Q: What does DFT (r2SCAN) give for AgPd2Al5O10H2 (R-3m)?
A: The atomic volume is 9.4 Å3/atom.

Task: estimate the r2SCAN+U result for KCuO₂ (No. 12).
Answer: total magnetic moment per atom 0.00 μ_B/atom

Task: estimate the hybrid DFT (HSE06) result for Al₂CS (No. 164).
Answer: atomic volume 16.6 Å3/atom

Q: What does isotropic Eliashberg theory in PBEsol give for Ti₆NbCN₆ (No. 160)?
A: The superconducting critical temperature Tc from the isotropic Eliashberg equations is 10.7 K.